First-principles data

Q: What does HSE06 give for CaCuPtSi2 [I-4m2] (remark: without LO-TO splitting)?
A: The ω_max(Γ) is 403 cm^-1.

Task: estimate the HSE06 result for TaNb2 [Cmcm] (remark: without LO-TO splitting).
Answer: ω_max(Γ) 199 cm^-1

Task: estimate the HSE06+D3 result for RhGaBr6 [C2].
Answer: cell volume per atom 27.9 A^3/atom

Task: estimate the PBE0 result for Cu2CdSiO4 [C2/m].
Answer: lowest optical phonon frequency at Γ (imaginary shown as negative) 95.96 cm^-1